Simulation summary

[PET-OMAD-S (machine-learned potential)] tetragonal Y5InTe4 in I4/m: shear modulus (Hill average) = 28.31 GPa, Young's modulus (Hill average) = 73.04 GPa, elastic constant C11 = 125.7 GPa, elastic constant C12 = 31.67 GPa, elastic constant C13 = 13.12 GPa, elastic constant C33 = 154.9 GPa
[HSE06] hexagonal HfPdNiAl in P-6m2, neutral aluminum-on-palladium antisite, 32-atom supercell: density of states within about 0.4 eV of the Fermi level = 0.344 states/eV per atom
[PBEsol] K2NaI3 in Immm, (100) surface, 9.5 Å film: ionization energy = 5.5 eV
[r²SCAN] tetragonal Al2TeSe4 in I4/m, selenium-site chlorine, 1 out of 16: substitution energy = 0.0 eV
[PBEsol] monoclinic Ta2W3Si10(100) surface in C2/m, 12.5 Å thick film: computed band gap = 0.0 eV
[PBEsol] Ag4Sn2Se5 in R-3m, (10-11) surface, 3.6 Å film: surface energy = 0.3 J/m²
[mBEEF] hexagonal RhPdAs(10-10) surface in P-62m, 16.7 Å thick film: density of states within about 0.2 eV of the Fermi level = 0.323 states/eV per atom
[PBEsol] hexagonal NaICl2(10-10) surface in P6_3/mmc, 3.8 Å thick film: surface energy = 0.1 J/m²